crystal & system & theory & remark & quadrupole coupling C_Q of ⁷¹Ga [MHz] \\
\hline
a-InGaZnO$_4$ (cooling rate 270 K/ps) & Ga atom (bonded to 4 O at 1.87 to 1.93 Å), defect-free, quenched sample 8 & HSE06 on r2SCAN geometries & such values missed their lab check; a learned potential made the glass & -24.9 \\